[HISS+SOC] AsIn4PSb2 (space group #156), (11-20) facet, 8.8 Å slab: EA = 3.66 eV